Q: What does MACE-MPA-0 (machine-learned potential) give for Ca5Li2 (space group C2/c) (remark: doubtful)?
A: The lowest optical-branch frequency at the BZ center (negative for an imaginary mode) is 53.53 cm^-1.

Q: What does DFT (r2SCAN) give for CrPd3 (space group I4/mmm, no. 139) (pressure: 10 GPa)?
A: The mean density of states in a window of roughly ±0.2 eV centred on EF is 1.151 states/eV per atom, the DOS spin polarization near EF is 67.80 % and the largest local spin magnetic moment μ_spin is 3.411 μB.

Q: What does DFT-PBEsol give for Ag2Cu2EuGe4La (space group C222, no. 21)?
A: The mean density of states in a window of roughly ±0.2 eV centred on EF is 0.757 states/eV per atom, the DOS spin polarization near EF is 61.88 % and the largest local spin magnetic moment μ_spin is 6.723 μB.

Task: estimate the DFT-PBEsol result for Ge2Ni2Np (space group P4/mmm, no. 123) (+1.5% strain along [001], no Poisson relaxation).
Answer: net magnetization 0.01 Bohr magnetons per atom

Q: What does DFT-PBEsol give for Ta3Nb3W4Mo4 (space group Amm2) (Amm2 order with 33% unlike pairs)?
A: The enthalpy of formation is -0.07 eV/atom.

Task: estimate the MS0 result for C8H16N2O8S2 (space group P-1, no. 2) (pressure: 6 GPa).
Answer: theoretical minimum direct energy gap 3.565 eV

Task: estimate the DFT (r2SCAN) result for HgSe2Sn (space group Cm, no. 8).
Answer: mean density of states in a window of roughly ±0.2 eV centred on EF 0.222 states/eV per atom and average band velocity magnitude at EF 5.643 10⁵ m/s

Task: estimate the MVS result for Al2CuNiRh2 (space group Cmmm, no. 65).
Answer: theoretical band gap 0.00 eV

Q: What does hybrid DFT (HSE06) give for BGaNa2O4 (space group I-4, no. 82)?
A: The theoretical band gap is 5.67 eV.

Q: What does DFT (r2SCAN) give for F5SnV (space group Immm, no. 71) (ferromagnetic (110) sheets with alternating magnetization)?
A: The density is 3.880 g/cc and the average nearest-neighbor distance is 1.982 Å.

Q: What does DFT-PBEsol give for Cl5K3Mn (space group I4/mcm, no. 140) (FM)?
A: The mean atomic volume is 27.5 Å³ per atom.

Q: What does DFT (r2SCAN) give for TaP (space group Fm-3m)?
A: The density is 10.97 g/cc, the average nearest-neighbor distance is 2.522 Å, the length of lattice vector a is 5.044 Å and the mean distance d_avg of the 6 nearest atoms from the P site is 2.522 Å.
When TaP (α) is measured, the density is 11.04 g/cm³ (X-ray).

Q: What does MACE-MPA-0 (machine-learned potential) give for CaGaO8P2 (space group C2/m, no. 12)?
A: The lowest optical-branch frequency at the BZ center (negative for an imaginary mode) is -57.13 cm^-1.

Task: estimate the SevenNet-0+D3(BJ) (machine-learned potential) result for mercury indium sulfide (HgIn2S4) (space group I-4, no. 82).
Answer: enthalpy of formation -0.53 eV/atom

Q: What does PET-MAD-S 1.6 (machine-learned potential) give for Al4B2InN7 (space group R3m, no. 160) (remark: without LO-TO splitting)?
A: The maximum zone-center phonon frequency (no LO-TO splitting) is 1174 cm^-1.

Task: estimate the PET-MAD-S 1.6 (machine-learned potential) result for Ga2NSi2Y2 (space group I4/mmm, no. 139).
Answer: VRH shear modulus G 53.61 GPa, E_Hill 132.4 GPa, stiffness matrix element C11 152.4 GPa, stiffness matrix element C12 67.66 GPa, stiffness matrix element C13 27.26 GPa and stiffness matrix element C33 201.6 GPa

Task: estimate the hybrid DFT (HSE06) result for MoO5Sr2 (space group C2, no. 5) (in the Ca2MoO5 lattice).
Answer: theoretical band gap 4.45 eV

Q: What does PBEsol+DMFT give for MoAu5 (space group P-62m)?
A: The largest paramagnetic-state d-shell local moment at long times is 1.144 μB, the largest equal-time local magnetic moment of any d shell is 2.191 μB and the m*/m_band is 1.992.

Q: What does DFT-PBEsol give for AgCoNb5V (space group Pmm2, no. 25)?
A: The mean atomic volume is 16.0 Å³ per atom.

Q: What does DFT-PBEsol give for Ag2GaPdSc4 (space group R-3m, no. 166)?
A: The lowest optical-branch frequency at the BZ center (negative for an imaginary mode) is 58.63 cm^-1.

Q: What does SG4 give for C7H3F2Sb (space group P2_1/m, no. 11)?
A: The theoretical band gap is 0.00 eV.

Q: What does r2SCAN+D3(BJ) give for SSe7TaW3 (space group P3m1, no. 156) (uniaxial [11-20] strain of -1.5%)?
A: The mean transverse strain ε_trans is 0.280 %.

Task: estimate the DFT (LDA) result for CsK2RhO2 (space group I4/mmm).
Answer: largest local spin magnetic moment μ_spin 1.276 μB

Task: estimate the hybrid DFT (HSE06) result for HgSnSr2 (space group Fm-3m, no. 225).
Answer: theoretical band gap 0.50 eV

Q: What does DFT (r2SCAN) give for Al6STe2 (space group C2/m, no. 12)?
A: The mean density of states in a window of roughly ±0.2 eV centred on EF is 0.339 states/eV per atom.

Q: What does MACE-MPA-0 (machine-learned potential) give for MnO4Sn (space group P2_1/c, no. 14)?
A: The incompressibility is 158 GPa.

Q: What does DFT-PBEsol give for InGaBi2 (space group Fdd2)?
A: The mean atomic volume is 34.5 Å³ per atom.

Q: What does PBEsol+DMFT give for NbRhAuZn (space group I-4m2)?
A: The theoretical band gap is 0.00 eV.

Q: What does DFT-PBEsol give for AsFeO6Sr2 (space group I4/m, no. 87) (spin-restricted)?
A: The 589 nm refractive index is 1.532 and the 193 nm refractive index is 1.889.

Q: What does hybrid DFT (HSE06) give for Au5Cu (space group P-62m, no. 189)?
A: The theoretical band gap is 0.00 eV.

Q: What does MACE-MPA-0 (machine-learned potential) give for Cu3Pd5 (space group C2/m, no. 12) (remark: doubtful)?
A: The energy relative to the P4/mmm phase is 72.12 meV atom⁻¹.

Task: estimate the TM result for BiBr6InLi2 (space group R-3, no. 148).
Answer: mean atomic volume 32.0 Å³ per atom